Relaxed structures from a DFT study of these cases:
- an As vacancy with added H near the interface of Al2O3 on As-terminated In0.5Ga0.5As(001)
- an As vacancy near the interface of Al2O3 on As-terminated In0.5Ga0.5As(001)

They can include metastable forms and reference structures, such as a clean host or a free molecule. Learned potentials proposed many of the starting structures, and made any amorphous part.

A periodic cell (Al58As55Ga24H5In24O81, charge +2), relaxed in r2SCAN:
247
Lattice="11.849 0 0 0 11.7451 0 -0.5169 -0.4714 31.2563" pbc="T T T"
As 7.977 2.107 0.207
As 4.161 4.752 0.241
As 0.881 0.706 0.26
As 8.111 7.799 0.278
H 5.271 5.776 0.43
As 10.626 4.881 0.487
As 0.659 6.54 0.592
As 9.607 9.751 0.646
As 3.439 9.351 0.657
In 11.799 2.772 1.58
In 5.775 8.765 1.575
Ga 2.63 11.472 1.634
In 5.737 2.944 1.689
Ga 8.533 0.037 1.765
Ga 2.634 5.746 1.944
Ga 8.989 5.983 1.918
In 11.679 8.661 1.932
As 4.099 1.323 3.019
As 10.081 1.417 3.134
As 7.379 4.433 3.134
As 4.192 7.221 3.214
As 7.253 10.205 3.222
As 1.423 4.128 3.313
As 1.396 10.156 3.354
As 10.121 7.336 3.557
In 5.651 -0.056 4.647
Ga 8.687 2.855 4.596
Ga 2.849 2.742 4.688
In 5.71 5.732 4.711
Ga 2.811 8.656 4.706
In 11.58 11.65 4.691
In 11.718 5.666 4.774
Ga 8.636 8.79 4.799
As 1.42 1.321 6.146
As 7.322 1.378 6.095
As 4.164 4.22 6.184
As 10.026 4.254 6.171
As 1.453 7.195 6.183
As 7.28 7.244 6.181
As 4.135 10.171 6.163
As 10.035 10.21 6.229
Ga 8.666 -0.063 7.617
In 5.766 2.788 7.65
In 11.673 2.803 7.608
Ga 2.794 5.716 7.611
Ga 8.676 5.772 7.601
In 11.666 8.674 7.613
Ga 2.76 11.605 7.619
In 5.718 8.715 7.66
As 4.143 1.311 9.1
As 10.058 1.354 9.086
As 1.412 4.285 9.089
As 7.332 4.307 9.098
As 4.131 7.188 9.088
As 10.045 7.222 9.089
As 1.411 10.145 9.097
As 7.341 10.191 9.104
In 11.657 -0.123 10.535
Ga 2.784 2.807 10.516
Ga 8.709 2.836 10.515
In 11.627 5.731 10.537
Ga 2.772 8.65 10.524
In 5.745 -0.13 10.59
In 5.707 5.737 10.574
Ga 8.7 8.712 10.555
As 1.394 1.382 11.991
As 7.336 1.42 12.015
As 10.075 4.223 12.033
As 1.368 7.216 11.996
As 7.31 7.229 12.012
As 4.182 10.056 12.005
As 10.089 10.176 12.049
As 4.133 4.225 12.052
Ga 2.827 -0.12 13.289
Ga 8.726 -0.021 13.426
Ga 2.685 5.692 13.402
Ga 8.673 5.718 13.382
In -0.174 8.68 13.518
In -0.153 2.82 13.554
In 5.754 2.807 13.582
In 5.767 8.649 13.589
As 4.128 1.199 14.88
As 4.033 7.068 14.894
As 9.986 7.138 14.865
As 1.536 10.251 14.86
As 7.431 10.279 14.894
As 1.391 4.328 15.044
As 7.381 4.345 15.025
As 10.07 1.397 15.083
Ga 2.661 2.582 16.263
Ga 8.781 8.748 16.289
Ga 2.912 8.765 16.281
In 11.453 11.272 16.266
In 5.699 -0.227 16.447
In 5.643 5.699 16.452
In 11.525 5.769 16.468
Ga 8.676 2.897 16.555
H 1.617 1.745 17.116
As 0.794 7.931 17.499
As 6.629 7.922 17.496
As 4.454 3.527 17.674
As 4.711 9.483 17.842
H 8.388 0.34 17.915
As 7.303 1.397 17.924
As 10.693 9.425 17.943
As 10.003 4.495 18.246
H 1.106 7.66 18.957
Al 3.009 3.986 19.445
O 9.631 -0.298 19.695
Al 4.673 1.916 19.667
O 4.71 0.236 19.819
O 1.405 4.624 19.826
O 6.856 5.9 19.836
O 0.089 1.935 19.931
Al -0.173 3.732 19.879
Al 8.62 5.702 19.948
Al 6.911 7.84 19.908
O 6.951 9.614 20.149
O 2.96 2.331 20.212
Al 10.454 0.999 20.414
O 8.776 7.475 20.373
Al 7.488 1.782 20.534
O 9.223 2.31 20.51
Al 8.348 10.657 20.501
O 3.803 5.171 20.581
Al 5.671 10.828 20.62
O 5.945 2.725 20.682
Al 1.569 1.36 20.819
Al 5.454 5.767 20.899
O 7.16 0.121 21.05
Al 2.125 5.822 21.096
O 5.445 7.539 21.11
O 1.203 -0.264 21.183
O 2.618 7.511 21.413
O 11.153 3.861 21.625
O 8.753 4.926 21.56
O 0.365 6.399 21.594
Al 9.81 8.226 21.666
O -0.337 8.873 21.844
O 9.125 9.857 21.864
Al 9.362 3.307 22.011
Al 4.109 8.359 22.01
O 4.691 10.109 21.985
O 10.585 0.694 22.19
Al 0.624 10.376 22.346
O 1.331 2.192 22.426
O 7.722 2.477 22.443
Al 6.002 3.281 22.426
O 6.231 5.085 22.385
Al 1.069 7.864 22.378
O 1.934 4.779 22.593
Al 0.144 5.048 22.659
O 4.311 2.827 22.809
Al 7.921 5.813 22.891
Al 2.65 3.248 22.985
O 9.167 7.158 22.981
O 1.933 9.404 23.012
Al -0.31 1.861 23.132
Al 9.72 10.822 23.217
Al 4.77 10.992 23.594
O 5.889 0.746 23.725
O 10.145 2.897 23.671
O 4.061 7.726 23.709
O 11.396 10.715 23.803
O 8.472 0.045 23.98
Al 7.465 1.528 23.992
O 1.162 7.348 24.088
O 3.531 0.534 24.223
O 6.261 3.12 24.311
O 8.368 4.761 24.302
O 6.118 9.994 24.33
Al 4.669 1.922 24.43
O 11.441 5.141 24.363
O 7.012 6.822 24.36
O 9.003 9.412 24.478
Al 8.746 7.682 24.649
Al 2.546 8.604 24.571
O 0.398 1.393 24.687
O 2.799 3.275 24.792
Al 5.277 7.101 24.807
Al 9.966 4.227 24.906
O 3.768 9.962 24.861
Al 7.692 10.461 24.909
Al 6.674 4.722 25.041
O 4.957 5.378 25.213
Al -0.017 -0.217 25.292
Al 0.678 6.242 25.369
Al 1.527 2.32 25.674
Al 3.072 -0.321 25.76
O 7.894 1.663 25.803
Al 3.469 4.601 25.888
O 1.387 10.721 25.904
O 2.281 5.825 26.006
O 9.567 6.989 25.966
Al 5.341 9.802 25.974
O 4.896 2.096 26.243
O 5.285 8.046 26.309
O 2.218 8.401 26.32
O 10.514 0.262 26.404
O 9.81 3.49 26.487
O 7.132 10.179 26.547
O 2.495 1.183 26.565
Al 9.484 1.722 26.648
O 0.715 3.459 26.598
Al 6.547 2.422 26.706
O 6.819 4.194 26.706
O 4.5 11.085 26.889
O 0.199 6.819 26.967
O 11.124 9.339 27.234
Al 10.436 7.666 27.342
Al 1.122 9.548 27.331
O 3.439 3.857 27.525
Al 2.058 6.966 27.533
Al 3.53 2.054 27.708
Al 10.707 10.948 27.915
Al 5.161 7.617 28.063
O 3.796 6.514 28.236
Al 7.779 9.984 28.188
Al 1.038 3.629 28.273
Al 6.745 4.905 28.325
O 8.562 8.428 28.262
O 6.914 2.034 28.357
O 9.387 1.953 28.414
Al 9.673 3.736 28.364
O 0.534 11.166 28.366
O 6.58 6.642 28.451
O 9.089 11.157 28.56
O 1.762 8.474 28.67
Al 4.808 11.18 28.668
O 1.92 2.159 28.847
O 8.438 4.943 28.786
O 1.625 5.331 28.794
O 4.697 9.154 28.801
O 11.288 4.122 28.897
O 10.324 6.783 28.922
O 4.543 1.312 28.954
Al 3.605 4.911 29.034
O 6.622 11.118 28.979
Al 7.996 0.796 29.164
O 5.433 4.109 29.189
Al 8.444 6.871 29.156
O 3.027 11.052 29.223
Al 1.59 0.439 29.435
Al -0.135 5.782 29.469
Al 3.05 9.289 29.61
Al 5.753 2.38 29.698
H 9.525 9.495 30.474

A periodic cell (Al58As55Ga24H5In24O81, charge +1, net moment 1 μB), relaxed in r2SCAN:
247
Lattice="11.849 0 0 0 11.7451 0 -0.5169 -0.4714 31.2563" pbc="T T T"
As 7.978 2.109 0.191
As 4.162 4.749 0.228
As 0.884 0.711 0.25
As 8.111 7.8 0.265
H 5.274 5.77 0.416
As 10.627 4.883 0.476
As 0.661 6.545 0.59
As 3.44 9.352 0.645
As 9.609 9.751 0.638
In 11.796 2.773 1.581
In 5.77 8.762 1.583
Ga 2.628 11.47 1.632
In 5.737 2.938 1.695
Ga 8.537 0.035 1.768
Ga 2.636 5.744 1.942
Ga 8.986 5.982 1.909
In 11.674 8.661 1.941
As 4.096 1.318 3.017
As 10.081 1.417 3.133
As 7.379 4.435 3.128
As 4.191 7.218 3.214
As 7.253 10.206 3.219
As 1.422 4.129 3.31
As 1.396 10.159 3.352
As 10.114 7.33 3.554
Ga 8.684 2.857 4.605
In 5.65 -0.057 4.658
Ga 2.843 2.739 4.694
In 5.71 5.731 4.72
Ga 2.809 8.655 4.714
In 11.583 11.653 4.702
In 11.716 5.665 4.784
Ga 8.634 8.788 4.807
As 7.317 1.383 6.097
As 1.416 1.324 6.156
As 4.161 4.214 6.181
As 10.022 4.254 6.174
As 1.45 7.196 6.187
As 7.276 7.25 6.185
As 4.132 10.17 6.165
As 10.035 10.211 6.228
Ga 8.668 -0.059 7.625
In 11.664 2.806 7.631
Ga 2.789 5.709 7.621
Ga 8.671 5.775 7.617
In 11.665 8.678 7.631
Ga 2.758 11.602 7.637
In 5.755 2.786 7.667
In 5.712 8.717 7.68
As 4.136 1.309 9.115
As 10.048 1.357 9.101
As 1.406 4.287 9.099
As 7.319 4.314 9.102
As 4.126 7.178 9.089
As 10.045 7.222 9.095
As 1.409 10.145 9.11
As 7.343 10.199 9.103
Ga 2.761 2.794 10.544
Ga 8.692 2.849 10.538
Ga 2.764 8.629 10.545
In 5.762 -0.118 10.611
In 11.661 -0.111 10.56
In 5.696 5.737 10.601
In 11.633 5.746 10.568
Ga 8.705 8.725 10.567
As 1.381 1.385 12.027
As 7.331 1.439 12.047
As 10.064 4.242 12.039
As 1.357 7.222 12.039
As 7.315 7.234 12.013
As 4.206 10.036 11.981
As 4.108 4.227 12.062
As 10.085 10.185 12.053
Ga 2.829 -0.181 13.281
Ga 8.671 5.739 13.418
Ga 8.77 0.021 13.46
Ga 2.648 5.657 13.457
In -0.217 2.821 13.599
In 5.716 2.819 13.614
In 5.771 8.637 13.604
In -0.187 8.716 13.564
As 4.045 1.214 14.87
As 4.054 7.038 14.91
As 9.968 7.186 14.907
As 1.5 10.279 14.86
As 7.477 10.269 14.877
As 7.352 4.37 15.042
As 1.377 4.253 15.118
As 10.144 1.304 15.157
Ga 2.877 8.754 16.2
In 5.683 -0.232 16.298
Ga 2.306 2.209 16.428
In 11.545 5.801 16.449
Ga 8.928 8.9 16.381
Ga 8.705 2.863 16.456
In 5.636 5.705 16.56
In 0.242 0.067 16.668
As 0.832 7.965 17.493
As 6.653 8 17.477
As 4.294 3.434 17.572
As 4.668 9.521 17.774
H 8.299 0.311 17.901
As 7.26 1.411 17.871
As 10.868 9.615 17.927
As 10.004 4.5 18.224
H 1.226 7.657 18.927
H 4.296 11.402 19.047
Al 2.985 3.962 19.414
Al 4.696 1.996 19.543
O 9.601 -0.251 19.667
O 4.683 0.197 19.783
O 1.396 4.605 19.841
O 6.863 5.892 19.828
O 0.093 1.948 19.942
Al -0.196 3.744 19.862
Al 8.637 5.691 19.918
Al 6.92 7.814 19.868
O 2.993 2.297 20.225
O 6.972 9.579 20.183
Al 10.458 1.017 20.387
O 8.781 7.462 20.358
Al 7.504 1.772 20.452
O 9.224 2.318 20.498
Al 8.368 10.644 20.462
O 3.798 5.155 20.552
O 5.934 2.66 20.666
Al 5.728 10.757 20.663
Al 1.569 1.376 20.818
Al 5.446 5.763 20.869
O 7.132 0.114 20.995
Al 2.123 5.813 21.073
O 5.435 7.533 21.096
O 1.257 -0.258 21.189
O 2.617 7.499 21.407
O 8.753 4.923 21.546
O 11.151 3.846 21.634
O 0.36 6.397 21.586
Al 9.827 8.224 21.626
O -0.323 8.878 21.838
O 9.147 9.865 21.833
Al 9.351 3.306 22
Al 4.102 8.34 22
O 4.683 10.116 21.977
O 10.599 0.694 22.167
Al 0.644 10.377 22.331
O 1.337 2.204 22.425
O 7.718 2.469 22.424
Al 6.006 3.265 22.4
O 6.226 5.07 22.358
Al 1.07 7.857 22.366
O 1.939 4.79 22.59
Al 0.146 5.045 22.646
O 4.317 2.827 22.802
Al 7.92 5.82 22.861
Al 2.658 3.258 22.971
O 9.18 7.161 22.955
O 1.95 9.398 22.999
Al -0.313 1.879 23.111
Al 9.737 10.832 23.186
Al 4.768 10.993 23.601
O 5.89 0.743 23.706
O 10.127 2.886 23.668
O 4.064 7.726 23.703
O 11.409 10.721 23.786
O 8.476 0.044 23.95
Al 7.47 1.528 23.974
O 1.163 7.351 24.08
O 3.535 0.534 24.216
O 6.267 3.112 24.298
O 8.366 4.77 24.283
O 7.016 6.834 24.327
O 6.123 9.995 24.316
Al 4.673 1.926 24.419
O 11.442 5.135 24.352
O 9.013 9.415 24.454
Al 8.759 7.684 24.619
Al 2.549 8.602 24.562
O 0.396 1.404 24.671
O 2.807 3.278 24.78
Al 5.288 7.102 24.793
Al 9.961 4.228 24.89
O 3.773 9.962 24.855
Al 7.703 10.46 24.887
Al 6.678 4.714 25.02
O 4.966 5.379 25.199
Al -0.011 -0.209 25.274
Al 0.68 6.238 25.355
Al 1.531 2.325 25.657
Al 3.075 -0.32 25.755
O 7.897 1.655 25.788
Al 3.474 4.604 25.877
O 9.569 6.995 25.945
O 1.391 10.724 25.891
O 2.285 5.827 25.993
Al 5.352 9.802 25.966
O 4.9 2.097 26.231
O 5.294 8.046 26.296
O 2.223 8.404 26.311
O 10.518 0.263 26.388
O 9.81 3.493 26.473
O 7.143 10.179 26.528
O 2.498 1.187 26.551
Al 9.488 1.723 26.632
O 0.722 3.464 26.584
Al 6.552 2.42 26.693
O 6.825 4.192 26.688
O 0.2 6.824 26.947
O 4.509 11.088 26.875
O 11.127 9.34 27.223
Al 10.436 7.666 27.326
Al 1.124 9.55 27.32
O 3.442 3.86 27.514
Al 2.055 6.965 27.524
Al 3.531 2.057 27.699
Al 10.712 10.95 27.901
Al 5.163 7.617 28.05
O 3.798 6.514 28.221
O 8.568 8.426 28.245
Al 7.786 9.984 28.173
O 6.918 2.032 28.342
Al 1.043 3.635 28.259
Al 6.75 4.906 28.308
O 9.393 1.953 28.397
Al 9.677 3.735 28.353
O 6.583 6.642 28.434
O 0.538 11.169 28.351
O 9.093 11.158 28.544
O 1.763 8.476 28.659
Al 4.812 11.182 28.657
O 1.923 2.162 28.833
O 8.442 4.943 28.769
O 1.624 5.338 28.78
O 4.698 9.155 28.784
O 4.549 1.314 28.941
O 11.292 4.121 28.884
O 10.328 6.781 28.907
Al 3.613 4.912 29.027
O 6.626 11.114 28.961
Al 8.449 6.873 29.149
Al 8 0.796 29.156
O 5.439 4.11 29.171
O 3.029 11.053 29.205
Al 1.591 0.441 29.428
Al -0.139 5.777 29.474
Al 3.052 9.291 29.6
Al 5.759 2.382 29.691
H 9.535 9.496 30.468

A periodic cell (Al58As55Ga24H5In24O81, charge +1, net moment 1 μB), relaxed in r2SCAN:
247
Lattice="11.849 0 0 0 11.7451 0 -0.5169 -0.4714 31.2563" pbc="T T T"
As 7.945 2.148 0.157
As 4.148 4.761 0.211
As 0.864 0.721 0.258
As 8.099 7.813 0.264
H 5.263 5.784 0.365
As 10.656 4.931 0.473
As 0.691 6.593 0.595
As 3.43 9.36 0.634
As 9.603 9.768 0.625
In 11.803 2.803 1.574
In 5.764 8.783 1.579
Ga 2.627 11.485 1.625
In 5.735 2.958 1.685
Ga 8.534 0.064 1.751
Ga 2.652 5.767 1.945
Ga 8.989 6.005 1.904
In 11.671 8.694 1.949
As 4.102 1.333 3.011
As 10.082 1.444 3.119
As 7.386 4.452 3.121
As 4.205 7.238 3.217
As 7.26 10.227 3.208
As 1.433 4.15 3.307
As 1.405 10.181 3.357
As 10.121 7.346 3.553
Ga 8.693 2.876 4.605
In 11.591 -0.062 4.699
In 5.663 -0.036 4.657
Ga 2.855 2.756 4.693
In 5.729 5.753 4.723
Ga 2.822 8.675 4.719
In 11.73 5.686 4.787
Ga 8.645 8.809 4.806
As 7.334 1.399 6.101
As 1.431 1.345 6.157
As 4.18 4.23 6.179
As 10.039 4.269 6.175
As 1.467 7.212 6.193
As 7.295 7.267 6.19
As 4.151 10.187 6.169
As 10.052 10.23 6.224
Ga 8.691 -0.045 7.632
In 11.686 2.826 7.64
Ga 2.812 5.724 7.628
Ga 8.694 5.791 7.622
In 11.685 8.7 7.636
Ga 2.778 11.622 7.64
In 5.776 2.805 7.672
In 5.734 8.734 7.688
As 4.163 1.324 9.12
As 10.079 1.366 9.108
As 1.434 4.301 9.111
As 7.345 4.327 9.11
As 4.152 7.191 9.098
As 10.071 7.237 9.099
As 1.434 10.163 9.116
As 7.37 10.211 9.113
Ga 8.722 2.856 10.545
In -0.155 -0.096 10.58
In 5.787 -0.105 10.622
Ga 2.794 2.807 10.559
In 5.725 5.75 10.614
In 11.666 5.767 10.577
Ga 2.795 8.65 10.553
Ga 8.736 8.736 10.58
As 1.432 1.386 12.048
As 10.104 4.247 12.039
As 1.389 7.249 12.047
As 7.346 7.246 12.027
As 4.238 10.048 11.999
As 7.367 1.443 12.055
As 4.143 4.24 12.081
As 10.12 10.193 12.071
Ga 2.877 -0.174 13.327
Ga 8.712 5.741 13.414
Ga 8.802 0.024 13.479
Ga 2.683 5.689 13.464
In -0.169 2.83 13.602
In 5.748 2.811 13.626
In -0.137 8.744 13.594
In 5.812 8.659 13.626
As 4.111 1.207 14.921
As 4.088 7.067 14.928
As 10.006 7.19 14.902
As 1.552 10.292 14.918
As 7.498 10.291 14.915
As 7.398 4.364 15.035
As 1.43 4.267 15.112
As 10.204 1.298 15.153
Ga 2.951 8.78 16.276
In 5.727 -0.226 16.411
Ga 8.752 2.843 16.43
In -0.259 5.802 16.428
Ga 8.949 8.885 16.378
Ga 2.385 2.257 16.454
In 5.673 5.694 16.53
In 0.288 0.083 16.73
As 0.873 7.953 17.502
As 6.688 7.969 17.474
As 4.403 3.462 17.592
H 8.436 0.303 17.907
As 7.381 1.391 17.907
As 4.758 9.522 17.883
As 10.886 9.573 17.934
As 10.038 4.473 18.199
H 1.232 7.608 18.94
Al 3.043 4.066 19.368
Al 4.72 1.967 19.61
Al -0.131 3.755 19.811
O 1.425 4.683 19.794
O 6.88 5.862 19.804
O 9.652 11.347 19.819
O 4.593 0.295 19.929
O 0.195 1.947 19.854
Al 8.647 5.657 19.851
Al 6.927 7.813 19.859
O 3.038 2.458 20.223
O 6.947 9.569 20.196
Al 10.588 0.927 20.297
O 8.782 7.417 20.34
Al 7.542 1.723 20.466
O 3.803 5.25 20.544
Al 5.619 10.793 20.507
O 9.335 2.156 20.593
Al 8.32 10.612 20.585
Al 1.683 1.468 20.735
O 6.024 2.716 20.654
Al 5.482 5.736 20.852
H 2.457 10.967 20.901
O 7.114 0.096 21.014
Al 2.118 5.908 21.036
O 1.622 -0.311 21.059
O 5.478 7.496 21.114
O 2.582 7.613 21.394
O 8.807 4.864 21.477
O 11.226 3.826 21.604
O 0.327 6.475 21.557
Al 9.785 8.168 21.603
O 11.427 8.968 21.762
O 4.626 10.094 21.935
O 11.262 0.496 21.95
Al 9.407 3.267 21.98
Al 4.149 8.321 21.972
O 9.014 9.74 21.966
O 6.275 5.049 22.345
Al 1.004 7.992 22.311
Al 0.384 10.574 22.295
O 1.462 2.207 22.366
O 7.77 2.428 22.444
Al 6.061 3.239 22.393
O 1.947 4.852 22.537
Al 0.16 5.092 22.595
O 4.357 2.857 22.791
Al 7.96 5.728 22.784
Al 2.711 3.335 22.915
Al -0.176 1.873 23.015
O 9.108 7.131 22.979
O 1.721 9.57 23.002
Al 9.526 10.388 23.491
O 10.202 2.779 23.594
Al 4.72 10.986 23.55
O 5.881 0.717 23.705
O 3.999 7.743 23.675
O 11.197 10.653 23.877
O 8.417 -0.102 24.01
Al 7.476 1.451 23.963
O 1.095 7.405 24.017
O 3.516 0.549 24.176
O 8.414 4.723 24.218
O 6.29 3.101 24.294
O 11.435 5.127 24.296
O 6.003 9.955 24.34
Al 4.675 1.923 24.388
O 6.936 6.69 24.431
Al 2.421 8.678 24.515
O 0.426 1.347 24.592
O 2.75 3.305 24.724
Al 8.624 7.496 24.695
O 8.786 9.249 24.652
Al 9.995 4.154 24.839
Al 5.168 7.057 24.793
O 3.666 9.979 24.816
Al 6.663 4.753 24.97
Al 7.523 10.42 25
O 4.888 5.33 25.157
Al -0.087 -0.202 25.272
Al 0.648 6.272 25.3
Al 1.499 2.331 25.593
Al 3.001 -0.293 25.709
O 7.866 1.615 25.77
Al 3.407 4.595 25.848
O 2.239 5.843 25.95
O 1.32 10.742 25.882
O 9.514 6.884 25.998
Al 5.181 9.764 25.975
O 4.854 2.118 26.197
O 5.168 8.008 26.282
O 2.138 8.418 26.27
O 10.48 0.274 26.402
O 9.774 3.458 26.429
O 2.45 1.209 26.507
O 0.657 3.446 26.523
Al 9.434 1.705 26.639
Al 6.516 2.448 26.629
O 6.81 4.218 26.643
O 6.956 10.141 26.608
O 0.158 6.825 26.899
O 4.392 11.09 26.863
O 11.06 9.327 27.205
Al 10.409 7.632 27.322
Al 1.063 9.558 27.304
O 3.357 3.857 27.486
Al 1.994 6.972 27.492
Al 3.472 2.06 27.671
Al 10.641 10.93 27.901
Al 5.096 7.604 28.044
Al 0.985 3.628 28.203
O 3.725 6.511 28.208
Al 7.685 9.971 28.22
O 6.855 2.033 28.284
Al 9.62 3.739 28.315
Al 6.701 4.914 28.27
O 8.505 8.43 28.262
O 9.328 1.962 28.392
O 6.525 6.646 28.42
O 0.468 11.151 28.354
O 9.006 11.162 28.506
O 1.715 8.479 28.631
Al 4.741 11.197 28.643
O 1.854 2.151 28.793
O 11.236 4.105 28.843
O 8.392 4.945 28.752
O 1.558 5.322 28.757
O 4.641 9.157 28.751
O 4.487 1.323 28.916
O 10.296 6.773 28.909
Al 3.537 4.909 29.005
O 6.547 11.132 28.998
Al 7.927 0.81 29.133
O 5.38 4.112 29.114
Al 8.409 6.87 29.148
O 2.968 11.056 29.2
Al 1.53 0.44 29.415
Al -0.2 5.739 29.504
Al 5.709 2.394 29.645
Al 2.999 9.291 29.583
H 9.545 9.493 30.456

A periodic cell (Al58As55Ga24H5In24O81, charge +1, net moment 1 μB), relaxed in r2SCAN:
247
Lattice="11.849 0 0 0 11.7451 0 -0.5169 -0.4714 31.2563" pbc="T T T"
As 0.867 0.692 0.236
As 7.997 2.094 0.194
As 4.164 4.735 0.223
As 8.11 7.803 0.242
H 5.279 5.753 0.412
As 10.632 4.87 0.455
As 0.668 6.534 0.583
As 3.423 9.335 0.637
As 9.614 9.747 0.622
In 11.792 2.76 1.571
In 5.761 8.758 1.571
Ga 2.617 11.458 1.621
In 5.743 2.918 1.697
Ga 8.542 0.026 1.765
Ga 2.639 5.731 1.939
Ga 8.985 5.974 1.882
In 11.674 8.652 1.931
As 4.091 1.302 3.007
As 10.085 1.406 3.131
As 7.383 4.427 3.116
As 4.192 7.208 3.206
As 7.252 10.195 3.207
As 1.42 4.116 3.299
As 1.393 10.149 3.347
As 10.111 7.316 3.536
In 5.649 -0.069 4.65
Ga 8.687 2.849 4.599
Ga 2.842 2.728 4.688
In 5.714 5.722 4.711
Ga 2.81 8.646 4.708
In 11.585 11.644 4.703
In 11.715 5.656 4.774
Ga 8.634 8.775 4.796
As 7.317 1.374 6.087
As 1.419 1.316 6.152
As 4.163 4.205 6.17
As 10.025 4.245 6.169
As 1.45 7.186 6.178
As 7.278 7.239 6.178
As 4.134 10.159 6.161
As 10.034 10.198 6.219
Ga 8.669 -0.069 7.618
In 11.667 2.798 7.63
Ga 2.792 5.7 7.614
Ga 8.674 5.767 7.613
In 11.667 8.67 7.625
Ga 2.76 11.594 7.633
In 5.757 2.776 7.659
In 5.716 8.706 7.677
As 4.14 1.301 9.108
As 10.05 1.346 9.093
As 1.412 4.279 9.096
As 7.32 4.305 9.095
As 4.128 7.168 9.085
As 10.049 7.214 9.09
As 1.41 10.138 9.105
As 7.346 10.191 9.098
Ga 2.769 2.785 10.543
Ga 8.694 2.839 10.53
Ga 2.767 8.624 10.542
In 5.762 -0.129 10.607
In 11.662 -0.12 10.559
In 5.698 5.724 10.599
In 11.643 5.744 10.564
Ga 8.711 8.719 10.564
As 1.39 1.373 12.023
As 7.333 1.429 12.039
As 10.072 4.233 12.024
As 1.365 7.221 12.038
As 7.317 7.229 12.002
As 4.205 10.031 11.981
As 4.113 4.217 12.067
As 10.091 10.176 12.058
Ga 2.83 -0.189 13.293
Ga 8.684 5.738 13.397
Ga 8.764 0.011 13.456
Ga 2.656 5.659 13.461
In -0.202 2.82 13.586
In 5.717 2.795 13.616
In 5.773 8.628 13.6
In -0.168 8.718 13.576
As 4.043 1.205 14.886
As 4.059 7.039 14.919
As 9.975 7.18 14.894
As 1.524 10.265 14.889
As 7.459 10.269 14.876
As 7.364 4.369 15.015
As 10.166 1.292 15.136
As 1.381 4.254 15.113
Ga 2.923 8.759 16.257
In 5.622 11.448 16.322
Ga 2.304 2.219 16.444
Ga 8.738 2.872 16.401
In 11.56 5.813 16.443
Ga 8.914 8.886 16.356
In 5.666 5.708 16.539
In 0.244 0.056 16.685
As 0.832 7.973 17.503
As 6.685 7.97 17.482
As 4.309 3.467 17.558
H 8.301 0.282 17.82
As 7.271 1.392 17.757
As 4.725 9.49 17.861
As 10.84 9.603 17.912
As 10.018 4.535 18.242
H 1.182 7.64 18.944
Al 4.74 1.921 19.445
Al 3.024 3.966 19.42
O 9.6 -0.232 19.701
O 4.691 0.277 19.847
O 6.893 5.898 19.834
O 0.09 1.985 19.913
Al -0.177 3.783 19.865
O 1.427 4.604 19.859
Al 8.663 5.719 19.948
Al 6.931 7.833 19.881
Al 7.481 1.726 20.228
O 3.024 2.311 20.247
O 6.959 9.596 20.183
Al 10.427 1.1 20.322
O 8.774 7.491 20.431
O 9.149 2.356 20.49
Al 8.344 10.648 20.466
Al 5.654 10.811 20.548
O 5.999 2.693 20.638
O 3.808 5.153 20.58
Al 1.569 1.37 20.761
Al 5.464 5.762 20.848
O 7.161 0.143 20.973
Al 2.13 5.824 21.073
O 5.444 7.525 21.09
O 1.156 -0.232 21.171
O 2.617 7.509 21.403
O 8.78 4.917 21.566
O 0.357 6.397 21.563
H 4.04 2.227 21.737
O 11.183 3.797 21.677
Al 9.782 8.261 21.732
O -0.343 8.871 21.855
O 9.141 9.933 21.889
Al 9.322 3.285 22.043
Al 4.12 8.354 21.978
O 4.69 10.111 21.955
O 10.542 0.872 22.141
O 6.229 5.068 22.336
Al 0.639 10.365 22.311
O 1.374 2.215 22.387
Al 6.108 3.262 22.376
Al 1.065 7.862 22.351
O 4.24 2.752 22.547
O 7.756 2.505 22.596
O 1.922 4.836 22.634
Al 0.112 5.084 22.654
Al 7.904 5.795 22.86
Al 2.6 3.308 22.991
O 9.146 7.129 23.011
O 1.941 9.413 22.984
Al 9.801 11.147 22.976
Al -0.295 2.031 23.079
Al 4.787 10.983 23.562
O 5.881 0.772 23.716
O 10.144 2.957 23.725
O 4.058 7.741 23.69
O 11.374 10.807 23.703
O 8.504 -0.027 23.988
Al 7.494 1.437 23.991
O 1.161 7.367 24.066
O 3.54 0.548 24.201
O 5.996 3.212 24.243
O 8.301 4.739 24.289
O 6.137 10.001 24.301
O 11.43 5.179 24.352
O 6.97 6.762 24.385
Al 4.674 1.906 24.518
Al 2.55 8.615 24.538
O 0.425 1.447 24.62
O 2.944 3.239 24.749
Al 8.729 7.529 24.722
O 8.994 9.212 24.692
Al 5.256 7.134 24.814
O 3.779 9.977 24.828
Al 9.922 4.327 24.942
Al 7.754 10.336 24.885
Al 6.601 4.75 25.011
Al -0.02 -0.169 25.212
O 4.913 5.436 25.251
Al 0.671 6.265 25.347
Al 1.57 2.313 25.636
Al 3.065 -0.334 25.736
O 7.886 1.713 25.756
O 1.364 10.731 25.837
Al 3.469 4.626 25.909
O 2.265 5.827 25.981
O 9.588 6.737 25.982
Al 5.361 9.838 25.955
O 10.524 0.291 26.349
O 4.928 2.036 26.297
O 5.285 8.086 26.304
O 2.223 8.415 26.287
O 2.514 1.18 26.538
O 0.791 3.49 26.536
O 9.817 3.516 26.493
O 7.111 10.233 26.528
Al 9.495 1.751 26.609
Al 6.564 2.422 26.733
O 6.787 4.191 26.674
O 0.207 6.84 26.945
O 4.475 11.075 26.884
O 11.109 9.317 27.187
Al 10.416 7.628 27.312
Al 1.104 9.543 27.285
O 3.445 3.842 27.518
Al 2.05 6.974 27.515
Al 3.533 2.033 27.724
Al 10.704 10.94 27.844
Al 5.152 7.629 28.049
Al 7.787 9.971 28.144
Al 1.056 3.635 28.231
O 3.794 6.511 28.203
O 8.576 8.398 28.169
Al 6.737 4.911 28.297
O 0.529 11.157 28.31
O 9.394 1.943 28.38
O 6.931 2.029 28.369
Al 9.673 3.732 28.364
O 6.572 6.647 28.421
O 9.096 11.142 28.513
O 1.755 8.481 28.635
Al 4.809 11.165 28.667
O 1.912 2.145 28.812
O 8.428 4.939 28.761
O 1.629 5.333 28.77
O 4.685 9.156 28.803
O 11.304 4.111 28.855
O 10.327 6.769 28.909
O 4.554 1.301 28.97
Al 3.61 4.913 29.029
O 6.631 11.094 28.967
Al 8.448 6.864 29.132
Al 8.009 0.774 29.157
O 5.439 4.104 29.169
O 3.014 11.054 29.205
Al 1.568 0.424 29.412
Al -0.138 5.764 29.47
Al 3.03 9.293 29.596
Al 5.763 2.38 29.712
H 9.541 9.499 30.453
